crystal & space group & case & method & remark & base-10 logarithm of the solid solubility of chlorine at 100 °C in atoms per matrix atom & base-10 logarithm of the solid solubility of chlorine at 400 °C in atoms per matrix atom & base-10 logarithm of the solid solubility of chlorine at 800 °C in atoms per matrix atom \\
\hline
HfN & Fm-3m & interstitial chlorine atom (Cl_i), Cl pushes one N aside and takes its lattice position, Cl2 atmosphere at 1 bar, barring compound formation & r2SCAN+rVV10 on rescaled r2SCAN geometries & not checked against measurements; the small cell strains the interstitial, raising its energy & -103.3 & -59.2 & -38.7 \\